Compound  Symmetry  System  Functional  Remark  Computed bandgap [eV]  experiment
ScCuO₂  -  (112̄0) slab, thickness ≈ 10 Å  HSE06  -  3.50  -
AgAsO₂  C2  -  B1WC  -  3.61  -
ScNbP  Pnma  (010) surface, 3.5 Å film  PBEsol  -  0.00  -
Ga₃Al₂BAs₆  Cm  -  SOGGA11  -  0.30  -
Ca₂MnI₆  R3̄  nanosheet, N = 2 layers  optB88-vdW  -  1.87  -
Ca₂Pd (101̄0) surface  P6̄2m  6.8-Å-thick slab  r2SCAN  doubtful: the gap is so narrow that the bands may be crossed or inverted  0.05  -
In₂SbTe  P4/mmm  -  r2SCAN+D4  -  0.00  -
Mg₂Si (100) surface  P4/nmm  8.3-Å-thick slab  HSE06  -  0.00  bulk Mg2Si (antifluorite, Fm-3m): band gap 0.77 eV (0 K, indirect)